We ran DD-RSH-CAM on an Ag-for-Al substitution in cubic InAl₃P₄ (space group P-43m) (ordered alloy) and found that its distance from the Ag atom to its nearest neighbour, P (charge -2) is 2.49 Å and its displacement of the Ag atom from the lattice site (charge -2) is 0.01 Å. When an Ag-for-In substitution in InP is calculated with DD-RSH-CAM, the distance from the Ag atom to its nearest neighbour, P (charge 0) is 2.48 Å, the displacement of the Ag atom from the lattice site (charge 0) is 0.02 Å, the distance from the Ag atom to its nearest neighbour, P (charge -1) is 2.47 Å, the displacement of the Ag atom from the lattice site (charge -1) is 0.02 Å, the distance from the Ag atom to its nearest neighbour, P (charge -2) is 2.46 Å and the displacement of the Ag atom from the lattice site (charge -2) is 0.00 Å.